First-principles data

1. α-cristobalite SiO2(101) with 4.9 F per nm², ligand transfer F* + SiF2Cl2 → Cl* + SiF3Cl, which hands Cl to a top Si atom (originally bonded to 3 O and 1 F), 1.63 nm² cell: transition-state theory on RPBE//r²SCAN+rVV10 (remark: r2SCAN+rVV10 missed its lab check on barriers) log10 r (r in s⁻¹ per free site) from the gas phase at 1 Torr, 150 °C -29.2, log10 r (r in s⁻¹ per free site) from the gas phase at 1 Torr, 250 °C -23.6, log10 r (r in s⁻¹ per free site) from the gas phase at 1 Torr, 350 °C -19.7